Computed values

When the reaction HfI4* → Hf vacancy + HfI4(g) at a top Hf atom (originally bonded to 6 F) on HfF4(100) (1.52 nm² cell) is calculated with ωB97M-V//r²SCAN+rVV10 (remark: not checked against measurements), the energy required for desorption of the etch product is 2.03 eV.

We ran r²SCAN+rVV10 on W_3 cluster supported on a MoS2 monolayer (remark: this method missed its lab check; reactions weren't searched for, so a lower one may exist) and found that its ΔE (surface-bond-breaking vs lowest-energy intact configuration) is -3.06 eV.

We ran r²SCAN ΔSCF on r²SCAN+rVV10 geometries on an O atom (in C4H10AlO; bonded to C and Al; accepting 2 H bonds from N) of the adsorbed product of the step N-H* + AlMe2(OiPr) → N-AlMe(OiPr)* + CH4 on AlN(10-10), with one NH2 on each top Al and one H on each top N (coverage 1.08 per nm²) (remark: its lab check passed, but had no case like this; the product may have lower forms) and found that its O 1s core-level binding energy (CLBE, from the surface's pre-adsorption vacuum level, aligned to one measured peak) is 535.32 eV.

We ran ωB97M(2)//PBE0-D3(BJ) on the gas-phase reaction InCl2(OEt) → InHCl2 + MeCHO (remark: not checked against measurements) and found that its enthalpy of activation, ΔH‡, at T = 298 K for one step is 120.4 kJ/mol.

When cadmium at a substitutional site (CdW) in alpha-wolfram is calculated with RPBE (remark: the same calculation in PBEsol missed its lab check), the relaxation volume ΔV_rel is 3.1 Å^3, the strain derivative of the formation energy under tensile biaxial strain in the (110) plane is -67 meV/% and the slope of defect formation energy vs. axial tensile strain, uniaxial stress in the [100] direction is -25 meV/%.

When an O atom (in C2H5O; bonded to C, and to Ir of the surface) of reacted Si(OEt)4 (split into C6H15O3Si (on Ir and O) and C2H5O (on Ir)) on Ir(111), with a quarter layer of O in fcc hollows (2×2) (coverage 0.98 per nm²) is calculated with RPBE ΔSCF on r²SCAN+rVV10 geometries (remark: not checked against measurements; other products may be lower), the core-level O 1s binding-energy shift (relative to O bonded to C and Si in gaseous Si(OEt)4, after adding the adsorbate-free surface's work function) is -2.32 eV.

When the reaction C6H6N* + H* → aniline at a full inhibitor layer of aniline (bound by aniline + OH* → C6H6N* + H2O; 3.6 per nm²) on wurtzite CoO(0001) with 5.7 bridging OH per nm² (a model of cobalt's native oxide) (1.40 nm² cell) is calculated with rev-vdW-DF2//r²SCAN+rVV10 (remark: r2SCAN+rVV10 missed its lab check on layers' densities and losses; a lower path may exist; this method nearly closes the oxide's gap), the barrier height is 0.74 eV.

When sulfur substituted for silicon at the coincidence interface between silicon-terminated CoSi2(111) and ruthenium (0001) (one solute atom per 0.86 nm², matched at 7:13 surface cells, rotated by 5.2°, Ru strained by 2% and 2%) is calculated with PBEsol (remark: the same calculation in r2SCAN missed its lab check; an idealized interface, with no sites tried inside the Ru; the conductor would break within itself first), the ΔW_sep per solute atom (Rice-Wang), solute on the Ru fracture surface, negative for embrittlement is -1.65 eV.